{"compound": "theta-Al2O3", "system": "vacancy–magnesium defect pair (VAl–MgAl)", "method": "hybrid DFT (HSE06)", "remark": "Mg_Al–v_Al(-4) may not be converged; Mg_Al–v_Al can rearrange into a lower defect; shallow levels aren't counted", "min. stable charge state [e]": -4}
{"compound": "rhombohedral SnBi3", "space_group": "R-3m, no. 166", "system": "(11-20)-oriented surface, 2 Bi termination above SnBi and, on the other side, SnBi termination above 2 Bi", "method": "r2SCAN+rVV10", "average surface formation energy [J/m2]": 0.56, "average isotropic surface stress (positive = tensile) [N/m]": 0.6}
{"compound": "Ag", "system": "migration of the helium interstitial", "method": "DFT (r2SCAN)", "migration barrier in all three dimensions [eV]": 0.14}
{"compound": "double perovskite Sr2CaTeO6", "system": "(010)-oriented surface, O termination above O and SrO, from the bulk band edges", "method": "DFT (r2SCAN)", "electron affinity [eV]": 2.43}